Formula & Symmetry & Theory & Calculated minimum vertical gap between the valence and conduction bands [eV] & ρ$_{calc}$ [g cm⁻³] \\
\hline
CrV$_2$O$_5$ & Cc & hybrid DFT (HSE06) & 2.23 & 4.83 \\